Calculated properties

Compound; Symmetry; Case; Functional; Remark; Surface energy σ [J/m2]
Eu3HgO(2 2 1) slab; Pm-3m, no. 221; -; DFT (r2SCAN); -; 0.73
Heusler MgNi2In; Fm-3m; (221) surface, no spin; DFT-PBEsol; -; 1.50
LiGeSbO5(1 0 0) slab; Cc, no. 9; -; r2SCAN+rVV10; may be polar; 1.45
InSn2Sb(1 0 1) slab; I-42d, no. 122; -; r2SCAN+rVV10; perhaps lowered by a distortion; 0.61
LaPt2Si2(1 0 2) slab; P4/nmm, no. 129; -; DFT (r2SCAN); -; 1.40
LiBa4CaSi8B4O28(1 0 0) slab; Fmm2, no. 42; -; DFT-PBEsol; -; 0.87
TiNb3O6(21-31) slab; R-3, no. 148; -; DFT (r2SCAN); -; 1.15
Hf3OsCu2(10-10) slab; P-3m1, no. 164; -; DFT (r2SCAN); -; 1.97
Sc2V2O7; C2/m; (010) surface; r2SCAN+U+rVV10; -; 1.13
LiAlTe2; I-42d; (102) surface; DFT (r2SCAN); -; 0.42
HgIn4As4Se(11-26) slab; R3m, no. 160; -; r2SCAN+rVV10; perhaps lowered by a distortion; 0.76
Bi11SnF36(3 1 -2) slab; C2, no. 5; -; DFT (r2SCAN); perhaps lowered by a distortion; 0.34
SrGa5(21-31) slab; P6/mmm, no. 191; -; r2SCAN+rVV10; -; 0.68
Mg3HgTe4; P-43m; (110) surface; DFT (r2SCAN); -; 0.32
GeMo2O8(0 1 0) slab; P2/c, no. 13; -; DFT (r2SCAN); -; 0.12
In31HfTe16S32(0 1 -1) slab; P1, no. 1; -; r2SCAN+rVV10; -; 0.50